Mg$_{23}$S$_{8}$Sb$_{2}$Se$_{15}$ (P1), (1$\bar{1}$0) facet
functional: DFT (r2SCAN)
surface energy: 0.5 J/m2

Ba7Nb2O12 (R32), (11-20) surface
functional: DFT (r2SCAN)
surface energy: 0.7 J/m2

Fe2Al (P-3m1), (01-12) surface
functional: DFT (r2SCAN)
surface energy: 2.3 J/m2

Ag$_{2}$Al$_{2}$SeTe$_{3}$ (C2), (11$\bar{1}$) facet
functional: r2SCAN+rVV10
surface energy: 0.4 J/m2

SrCaBe2O4 (I-4), (130) surface
functional: r2SCAN+rVV10
surface energy: 0.8 J/m2

BC$_{7}$Cs (P6$_{3}$/mmc), (0001) facet
functional: DFT-PBEsol
surface energy: 0.3 J/m2

BHf$_{3}$N (Pnma), (211) facet
functional: DFT (r2SCAN)
surface energy: 2.5 J/m2

C$_{2}$NbV$_{3}$ (Imma), (010) facet
functional: DFT (r2SCAN)
surface energy: 2.7 J/m2

Pt$_{2}$Ra$_{6}$Se (C2/m), (001) facet
functional: DFT (r2SCAN)
surface energy: 0.2 J/m2

YInTe2 (R-3m), (0001) surface
functional: DFT (r2SCAN)
remark: may be polar
surface energy: 0.5 J/m2

CuPt$_{6}$Te (Fm$\bar{3}$m), (331) facet
functional: r2SCAN+rVV10
surface energy: 1.3 J/m2

1H-AlCaSi, (0001) facet
functional: DFT (r2SCAN)
surface energy: 1.0 J/m2

PrBO3 (Pnma), (110) surface
functional: DFT (r2SCAN)
surface energy: 1.1 J/m2

CrSi11O25 (P1), (-121) surface, no spin
functional: DFT (r2SCAN)
remark: may be polar
surface energy: 1.5 J/m2

B$_{2}$Fe$_{5}$Si (I4/mcm), (111) facet
functional: DFT (r2SCAN)
surface energy: 2.5 J/m2

Bi$_{4}$Br$_{9}$Ca$_{12}$K$_{3}$Se$_{3}$ (Pm$\bar{3}$n), (100) facet
functional: DFT (r2SCAN)
surface energy: 0.3 J/m2